DFT results

r2SCAN+rVV10 predicts that InGeS3 (space group R-3) has a theoretical band gap Eg of 1.49 eV. PBEsol, fully quasi-harmonic gives HfMoSb4 (hafnium molybdenum antimonide) (space group Cm, No. 8) a direction-averaged CLTE (PBEsol, full QHA, T = 300 K) of 9.2 ppm/°C. DFT (PBEsol) gives Tc2AlB2 (space group P4/mbm) a theoretical band gap Eg of 0.00 eV. r2SCAN meta-GGA predicts that TiCrH3 (space group R3m) has a theoretical band gap Eg of 0.00 eV.